First-principles data

[PET-OMat-S (machine-learned potential)] MnPtNiIn (F-43m, No. 216): lowest zone-centre optic mode frequency (negative when imaginary) = 100.1 cm-1
[PET-OMat-S (machine-learned potential)] CuCoNi2Al4 (Pmmm, No. 47): lowest zone-centre optic mode frequency (negative when imaginary) = 108.7 cm-1
[PBE] InAlSb2 (P-4m2), -2.25% biaxial strain in the (001) plane (remark: doubtful): lowest zone-centre optic mode frequency (negative when imaginary) = 43.76 cm-1
[PBEsol] ordered InP0.5As0.5 (P-4m2, No. 115), at 2 GPa: lowest zone-centre optic mode frequency (negative when imaginary) = 59.61 cm-1
[r2SCAN+D3(BJ)] orthorhombic silicon(IV) selenide, +1.5% biaxial strain in the (100) plane: lowest zone-centre optic mode frequency (negative when imaginary) = 51.41 cm-1
[Vashishta (force field)] WZ indium monophosphide, +4.5% uniaxial strain along [0001], other dimensions held: lowest zone-centre optic mode frequency (negative when imaginary) = 64.62 cm-1
[PBEsol] CdZnTe2 (R3m), -0.75% biaxial strain in the (0001) plane: lowest zone-centre optic mode frequency (negative when imaginary) = 28.83 cm-1
[PET-OMat-S (machine-learned potential)] Fe3Al3Te4O4 (R3m, No. 160): lowest zone-centre optic mode frequency (negative when imaginary) = 19.80 cm-1
[PBEsol] hexagonal diamond elemental silicon (P6_3/mmc, No. 194): lowest zone-centre optic mode frequency (negative when imaginary) = 94.01 cm-1
[PBEsol] NaInS2 (R-3m, No. 166), +2% biaxial strain in the (0001) plane: lowest zone-centre optic mode frequency (negative when imaginary) = 117.8 cm-1, average ε_∞ = 6.114, long-wavelength refractive index n_∞ averaged over polarisation directions = 2.473
[PET-OMAD-S (machine-learned potential)] Y2GaAlN4 (P2/m, No. 10), on the lattice of Y2ScAlN4: lowest zone-centre optic mode frequency (negative when imaginary) = -42.70 cm-1
[PW91] tetragonal tungsten silicide (I4/mmm, No. 139), -2.4% biaxial strain in the (001) plane: lowest zone-centre optic mode frequency (negative when imaginary) = 276.3 cm-1
[rVV10] AlB2N3 (Fmm2, No. 42), at 1 GPa: lowest zone-centre optic mode frequency (negative when imaginary) = 59.72 cm-1
[PET-OMat-S (machine-learned potential)] GaAlNP (P3m1, No. 156): lowest zone-centre optic mode frequency (negative when imaginary) = 108.2 cm-1
[r2SCAN] zinc-blende magnesium monosulfide, +1.5% uniaxial strain along [111], other dimensions held: lowest zone-centre optic mode frequency (negative when imaginary) = 327.7 cm-1
[PBEsol] hcp elemental thallium, +1% biaxial strain in the (0001) plane (remark: doubtful: the k-mesh, or the interpolation on it, may be too coarse): lowest zone-centre optic mode frequency (negative when imaginary) = 32.42 cm-1
[PBE] zinc-blende SiGe (F-43m), -1.6% biaxial strain in the (110) plane: lowest zone-centre optic mode frequency (negative when imaginary) = 403.0 cm-1
[PBE+D3(BJ)] ordered Mo0.5W0.5S2 (P-6m2, No. 187), +2% biaxial strain in the (0001) plane: lowest zone-centre optic mode frequency (negative when imaginary) = 32.14 cm-1
[PBE] titanium disulphide, two-dimensional crystal: lowest zone-centre optic mode frequency (negative when imaginary) = 128.7 cm-1
[rigid-ion Morse (force field)] anatase titanium(IV) oxide (I4_1/amd, No. 141), +1.5% shear strain between [100] and [001]: lowest zone-centre optic mode frequency (negative when imaginary) = 258.1 cm-1
[PBE] strontium tin oxide (Imma, No. 74): lowest zone-centre optic mode frequency (negative when imaginary) = 76.33 cm-1, average ε_∞ = 4.530, long-wavelength refractive index n_∞ averaged over polarisation directions = 2.128
[r2SCAN] Ga5InN6 (R3, No. 146): lowest zone-centre optic mode frequency (negative when imaginary) = 125.6 cm-1
[PBE] calcium dichloride (Fm-3m, No. 225): lowest zone-centre optic mode frequency (negative when imaginary) = 140.8 cm-1
[PBEsol] α-cristobalite silicon(IV) oxide, -1% uniaxial strain along [001]: lowest zone-centre optic mode frequency (negative when imaginary) = 43.84 cm-1